1. amorphous indium gallium oxide with an atomic In:Ga ratio of 2:1, In atom (with a share of the trapped electrons; neighbours O at 2.13, 2.19 and 2.40 Å; nearest metal In at 3.12 Å; 4.07 Å from the defect) at an O vacancy holding one H (charge -1; as H on metal; the missing O was bonded to 4 In; nearest metals In at 2.0 Å, In at 2.2 Å, In at 2.4 Å, In at 2.6 Å and Ga at 3.4 Å): r2SCAN meta-GGA (remark: such values missed their lab check, which had only other elements; a learned potential made the glass; it may ionize in a larger cell; metals trap two of the electrons, and in HSE06 such forms are almost never as stable as charge +1; includes a lasting rearrangement of the glass) ¹¹⁵In C_Q 260 MHz, asymmetry parameter of the nuclear quadrupole interaction 0.69
2. hafnium zirconate (Pc), Al_Zr-Y_Zr pair, an ordered alloy, in its lowest form at each charge: DD-r2SCAN (remark: not checked against measurements) minimum principal component of the elastic dipole tensor for q = 0 (positive = expansive) 3.5 eV, intermediate principal elastic dipole component, charge 0 (sign convention: positive = expansive) 5.9 eV, largest principal value of the elastic dipole tensor in charge state 0 (positive for lattice expansion) 15.0 eV
3. Si0.5Ge0.5(100)(2×1) surface with one chlorine atom bonded to each end of every dimer, surface Cl atom (bonded to Si of the adsorbate; 2.3 Å above the adsorbate-free surface's top heavy atom) beside reacted SiH3(NiPr2) (split into C6H16ClNSi (with Cl from the slab, with no bond to the surface) and H (on Ge)), coverage 0.82 per nm²: HSE06 ΔSCF on r2SCAN+rVV10 geometries (remark: its lab check passed, but had no case like this; one random arrangement of the alloy; other products may be lower) Cl 2p3/2 BE (vs. E_vac of the adsorbate-free surface, one-point calibration to experiment) 204.46 eV
4. Ru(0001) surface with a 1/4 ML p(2×2) oxygen adlayer in hcp hollow sites, C atom (bonded to F, and to 3 Ru of the surface) of intact adsorbed CF, coverage 0.99 per nm²: PBEsol ΔSCF on r2SCAN+rVV10 geometries (remark: not checked against measurements; at best metastable, as a reacted form is lower) C 1s BE shift from C with 4 bonded H neighbors in CH4 vapor (WF of the adsorbate-free surface added) -0.36 eV
5. initially clean Mo(100) after adsorption of 7.6 Br atoms per nm², removal of one surface atom as MoBr4(g), 0.79 nm² cell: rev-vdW-DF2//r2SCAN+rVV10 (remark: not checked against measurements; an upper bound; r2SCAN+rVV10's magnetism here may be an artefact) energy required for removal at the least strongly held site found, any ligands being taken from the surface 8.26 eV
6. dititanium nitride (P4_2/mnm), one B atom captured by the N monovacancy, B next to 6 Ti: PBEsol on rescaled r2SCAN geometries (remark: not checked against measurements) binding energy of interstitial boron to the vacancy excluding ZPE (positive for attraction) 1.85 eV, E_b(B–vacancy) for interstitial B (positive = bound, incl. r²SCAN ZPE) 1.85 eV
7. interstitial H near the interface of pseudomorphic Al0.5Ga0.5N on GaN(0001), 6.3 Å into the Al0.5Ga0.5N from interface 1, the Ga face, (0001), of GaN against Al0.5Ga0.5N, bonded to 1 Ga + 1 N at charge +1, bonded to 1 Al + 2 Ga at charge -1, Fermi level at the VBM of GaN, against H2 molecules: HSE06 hybrid DFT (remark: one site in one model; its depth differs with its charge; not checked against measurements) formation energy of the defect with charge q = +1 -0.80 eV, formation energy of the defect with charge q = -1 4.96 eV
8. clean AlN(000-1)-2×2 with Al adatoms, reaction Zn(C2H5)2(g) → ZnC2H5* + C2H5* (dissociative adsorption; ZnC2H5 goes to the N rest atom and C2H5 to the Al adatom) at an adatom and the nearest rest atom (bare Al and bare N), 1.00 nm² cell: r2SCAN+rVV10 (remark: not checked against measurements) adsorption energy of the reactant before it reacts (negative values mean binding) -2.43 eV, ΔE_rxn from the separated reactants to the product -3.55 eV
9. BPSG with an atomic ratio B:P:Si = 3:2:14 (modeled as Si28B6P4O75), reaction Si-O + CH3OH → Si-OCH3 + H-O of one molecule with one Si-O bond, at one 1.61 Å bond picked as typical, with the attacked Si bonded to 4 O, and the leaving O to 2 Si at an angle of 137° to the bond: PBE0-D3(BJ) on r2SCAN+rVV10 geometries (remark: the glass is a bond-switching model) computed zone-center band gap of the bare supercell before adding the molecule 7.73 eV, computed HOMO–LUMO gap of the reactant-complex cell at Γ 7.30 eV, computed zone-center band gap of the reacted supercell 7.79 eV
10. polar orthorhombic (Pca21) ZrO2 with V on 6.25% of the cation sites and N on 3.12% of the anion sites, stress-free, one quasi-random Zr30V2O62N2 cell, single domain, axis 1 the long one and 3 along the polarization as counted from fluorite: DFT-LDA (remark: not checked against measurements) C11 304 GPa, C22 350 GPa, C33 347 GPa, C23 105 GPa, C13 82 GPa, C12 107 GPa
11. ferroelectric orthorhombic hafnium(IV) oxide, Sc_Hf-Ta_Hf pair, charge +1, spin 1/2, about C1 symmetry, nucleus: Hf with 7 O at 2.01 to 2.24 Å, 2.24 Å from the atom with the most spin: r2SCAN on HSE06 geometries (remark: the electron may be partly the host's own) integrated spin magnetization in the atom's Voronoi volume -0.012 electrons
12. amorphous SiO2 with an areal fluorine density of 4.1 atoms/nm², etch step (*O)SiF3 + FNO(g) → *ONO + SiF4(g) (FNO breaking the last Si-O back bond; once the site has reacted with 2 HF), at the Si that starts bonded to F at 1.56, F at 1.57, F at 1.57 and O at 1.60 Å, whose 1.60 Å bond breaks, 1.45 nm² cell: rev-vdW-DF2//r2SCAN+rVV10 (remark: r2SCAN+rVV10 missed its lab check on barriers; a better way to the gas may need less; a lower path may exist; one patch of a glass that a learned potential made; one site of one small amorphous model; the surface is metastable, as it has a lower form) effective barrier (largest energy rise from an earlier to a later state along the pathway, including desorption) 0.60 eV
13. InGaZnO4 (amorphous, low density, 4.75 g/cm³), O atom (of those within 4 Å) whose 1s level changes most at an O vacancy holding one H (charge -1; with two electrons trapped on metals): HSE06 on r2SCAN geometries (remark: such values missed their lab check; a learned potential made the glass; most sites may ionize in a larger cell; some sites aren't minima in HSE06; some sites include a lasting rearrangement of the glass; most sites are probably less stable than at charge +1) average absolute quadrupolar coupling constant C_Q of O-17, 3 sites bonded to 2 In, 1 Ga and 1 Zn 2.61 MHz
14. bare Cu(111) slab, O atom (in C10H14CuO4; bonded to C, and to Cu of the surface; one of 2 alike) of the adsorbed product of the step Cu(acac)2 → Cu(acac)* + acac*, coverage 1.14 per nm²: r2SCAN ΔSCF on r2SCAN+rVV10 geometries (remark: not checked against measurements; the product may have lower forms) O 1s BE shift from O with 2 bonded H neighbors in H2O vapor (WF of the adsorbate-free surface added) -4.14 eV, O 1s binding-energy shift excluding final-state relaxation, with the pre-adsorption surface work function added (reference: O bonded to 2 H in gas-phase H2O) 0.75 eV, final-state (FS) term of the O 1s CLS (ref. O bound to 2 H in H2O gas, adsorbate-free surface WF added) -4.89 eV
15. interstitial O near the interface of SiO2 on Si3N4, 3.0 Å into the amorphous SiO2 from interface 1, bonded to 2 Si at charge 0, bonded to 2 Si at charge -2: HSE06 hybrid DFT (remark: one site in one model) net magnetic moment (spin only) in charge state -2 0.00 μ_B, nearest-neighbor distance of the O atom, to Si, charge state -2 1.585 Å, IAO charge on the oxygen atom (q = -2) -0.93 e
16. amorphous indium zinc oxide with an atomic In:Zn ratio of 1:3, Zn atom (bonded to 4 O; to 5 O without the defect; 3.90 Å from the defect) at an O vacancy (charge +2; the missing O was bonded to 2 In and 1 Zn; nearest metals In at 2.4 Å, In at 2.4 Å, Zn at 2.7 Å, Zn at 3.0 Å and Zn at 3.4 Å): r2SCAN meta-GGA (remark: such values missed their lab check; a learned potential made the glass) C_Q (e²qQ/h) of ⁶⁷Zn -14.4 MHz, asymmetry parameter of the nuclear quadrupole interaction 0.41
17. an extra Fe atom in hydrogenated amorphous silicon carbonitride (SiCN:H) with 39% H, charge +1, Fermi level at mid-gap, mean over cells' lowest sites: PBEsol on r2SCAN geometries (remark: not checked against measurements; the glass is a bond-switching model; the glass settled further in some cells) solution energy with bulk iron as the reference state 3.09 eV, E_sol vs. isolated Fe atom -2.56 eV
18. TiN(111), with a full layer of O in the places of the next N, and H on one O in three, band of the O-H stretch of hydrogen-bonded OH bonded to three Ti (the higher in wavenumber of 2 such; one mode per cell) at the reacting site after the step O-H* + MoO2Cl2 → O-MoO2Cl* + HCl, 0.9 nm² cell: r2SCAN+rVV10 (remark: an idealized termination; the product may have lower forms) d_avg of the bonds involved in the stretching mode 0.978 Å, Cartesian IFC between the bonded atoms in the bond direction 41.7 eV/Å², hydrogen-to-oxygen distance in the hydrogen bond 1.89 Å
19. one F atom on free-standing graphene with a divacancy whose 4 rim atoms each carry one H, where it lands: HSE06-D3(BJ) on r2SCAN+rVV10 geometries total m_spin 1 μ_B
20. amorphous InGaZnO_x (In/Ga/Zn molar ratio 10/1/1), O atom (bonded to 3 In at 2.04 to 2.11 Å), defect-free, quenched sample 5: HSE06 on r2SCAN geometries (remark: such values missed their lab check; a learned potential made the glass) ¹⁷O NMR quadrupolar coupling parameter C_Q -3.86 MHz
21. SiH2(NHtBu)2 adsorbed on bare Ta(110), coverage 0.81 per nm², intact: r2SCAN+rVV10 (remark: this method missed its lab check; at best metastable, as a reacted form is lower in r2SCAN+rVV10) binding energy to the surface (negative if bound) -3.53 eV
22. reaction Me-amd* → CH3CNCH3* + CH3N* on Sc/Si-terminated ScSi(010) (axes c < a < b), Me-amd: N,N'-dimethylacetamidinate: rev-vdW-DF2 (remark: not checked against measurements) ΔE_r (each adsorbed species calculated separately) 0.76 eV
23. pentatungsten trisilicide (I4/mcm), W5Si3-type structure, in tension along [100], other stresses relaxed: r2SCAN meta-GGA lateral strain ε_lat parallel to [010] at 1% axial extension -0.3 %, lateral strain ε_lat parallel to [010] at 2.5% axial extension -0.8 %, lateral strain ε_lat parallel to [010] at 5% axial extension -1.5 %, lateral strain ε_lat parallel to [010] at 7.5% axial extension -2.2 %, lateral strain ε_lat parallel to [010] at 10% axial extension -3.0 %, lateral strain ε_lat parallel to [010] at 12.5% axial extension -3.7 %
24. amorphous InGaZnO_x (In/Ga/Zn molar ratio 4/1/1), O atom (bonded to 3 In and 1 Ga; 2.87 Å from the defect) at an O vacancy holding one H (charge +1; as H on metal; the missing O was bonded to 2 In, 1 Ga and 1 Zn; nearest metals Ga at 1.9 Å, In at 2.3 Å, Zn at 2.5 Å, In at 2.7 Å and In at 3.9 Å): HSE06 on r2SCAN geometries (remark: such values missed their lab check; a learned potential made the glass) ¹⁷O NMR quadrupolar coupling parameter C_Q -5.78 MHz